Simulation summary

RuCoCuAl (No. 216), (110)-oriented surface, 4.1 Å film / HSE06 (remark: doubtful) / work function: 4.46 eV
Os2B3 (No. 194), molybdenum replacing osmium, 1 in 16 / BEEF-vdW (remark: doubtful) / substitution energy: -0.83 eV
ordered In0.25Al0.75P0.75Sb0.25 (No. 160) / LDA (remark: doubtful: it includes the strain energy of another functional's geometry) / energy of formation: -0.33 eV/atom
ordered K1.5Rb0.5CdCl2Br2 (No. 38) / MS1 (remark: doubtful) / hole mass (harmonic mean over directions): 1.820 m_e
V4AgTe8 (No. 216) / r2SCAN / energy of formation: -0.44 eV/atom
Ti2Ga3 (No. 83), (100)-oriented surface, 9.3 Å film / HSE06 (remark: doubtful: it includes the strain energy of another functional's geometry) / surface energy: 1.72 J/m2
ordered In0.75Ga0.25As0.75Sb0.25 (No. 1), neutral indium-on-antimony antisite defect, 32-atom cell / r2SCAN / mean outward shift of the defect site's first shell of neighbours: -0.030 Å / largest shift of a host atom: 0.376 Å
Hf2Ni2AlSb (I-42d) / HSE06 / volume: 17.8 Å³/atom